First-principles data

At the r2SCAN meta-GGA level, a Sn(P) center in monoclinic strontium pyrophosphate (space group No. 12) (dopant: Sn, 16.7%) shows a net spin moment of the cell of 1 μB and a largest spin moment on one atom of 0.792 μB.
At the DFT (PBEsol) level, a F(O) center (site 6 of 12) in γ-copper molybdate (sublattice concentration 1/24) shows a net spin moment of the cell of 3 μB and a largest spin moment on one atom of 0.554 μB.
According to rMGGAC, a Bi(Si) center in monoclinic SiWO₅ (space group No. 15) (sublattice concentration 1/4) has a net spin moment of the cell of 1.002 μB and a largest spin moment on one atom of 0.194 μB.
According to PBEsol+D3(BJ), a Si(Ga) center (site 3 of 8) in trigonal ordered GaSe₀.₆₂₅S₀.₃₇₅ (space group No. 156) (dopant: Si, 12.5%) (remark: doubtful) has a net spin moment of the cell of 0.038 μB and a largest spin moment on one atom of 0.004 μB.
At the r2SCAN meta-GGA level, a neutral V(O) center (4-fold site) in rhombohedral LiNi₂IO₆ (space group No. 146) (40-atom simulation cell) shows a net spin moment of the cell of 0.000 μB and a largest spin moment on one atom of 1.561 μB.
At the r²SCAN+rVV10 level, a neutral V(O) center (site 11 of 12) in triclinic PbBi₃Fe₃TiO₁₂ (space group No. 1) (40-atom simulation cell) (remark: not the ground state) shows a net spin moment of the cell of 28 μB and a largest spin moment on one atom of 3.855 μB.
At the r2SCAN meta-GGA level, a neutral V(Br) center (site 2 of 2) in monoclinic titanium dibromide (space group No. 12) (36-atom simulation cell) shows a net spin moment of the cell of 1 μB and a largest spin moment on one atom of 1.162 μB.
At the r²SCAN+rVV10 level, a Mn(Fe) center in orthorhombic AgFeF₄ (space group No. 63) (sublattice concentration 1/6) (remark: not the ground state) shows a net spin moment of the cell of 29 μB and a largest spin moment on one atom of 4.149 μB.
At the MS-PBEl level, a Ga(Si) center in orthorhombic barium orthosilicate (sublattice concentration 1/4) shows a net spin moment of the cell of 0.999 μB and a largest spin moment on one atom of 0.309 μB.
According to rSCAN, a Sn(Sb) center (site 1 of 3) in trigonal Al₆P₂AsSb₃ (space group No. 156) (sublattice concentration 1/12) (remark: doubtful: the moment doesn't fit the electron count, so bands are partly filled on this k-mesh) has a net spin moment of the cell of 0.555 μB and a largest spin moment on one atom of 0.169 μB.
At the DFT (PBEsol) level, a Ge(Si) center in langasite Ba₃Fe₃Si₂NbO₁₄ (sublattice concentration 1/4) (remark: not the ground state) shows a net spin moment of the cell of 30 μB and a largest spin moment on one atom of 3.682 μB.
According to DFT-LDA, a neutral Ge(I) center (next to 1 Ge and 2 Sr) in a sheet of SrGe₂I₆ (27-atom simulation cell) has a net spin moment of the cell of 3 μB and a largest spin moment on one atom of 0.811 μB.
At the r²SCAN+rVV10 level, In substituting for Se in plumboselite (Pb3SeO5) (space group Cmc21) (1 in 4) shows a net spin moment of the cell of 1 μB and a largest spin moment on one atom of 0.296 μB.
According to r²SCAN+rVV10, a Ge(P) center in monoclinic ordered CdSiP₀.₅As₁.₅ (space group No. 5) (sublattice concentration 1/4) has a net spin moment of the cell of 1 μB and a largest spin moment on one atom of 0.202 μB.
According to DFT (PBEsol), a neutral Zn vacancy in H2ZnSO5 (space group C2/c) (36-atom cell) has a net spin moment of the cell of 2 μB and a largest spin moment on one atom of 0.182 μB.
According to r2SCAN meta-GGA, a neutral V(O) center (4-fold site) in tetragonal Sr₂CrTaO₆ (space group No. 87) (30-atom simulation cell) (remark: not the ground state) has a net spin moment of the cell of 9 μB and a largest spin moment on one atom of 2.826 μB.